Simulation summary

According to PBEsol, TiSi2 in Fddd (C54 structure, axes b < a < c, in biaxial tension in (010), equal strains in the plane, free along its normal) (remark: not checked against measurements; in r2SCAN an instability sets in before the peak) has an ideal biaxial strength (first maximum of the true stress) of 23.6 GPa and a biaxial engineering strain ε_peak corresponding to the peak stress of 16 %.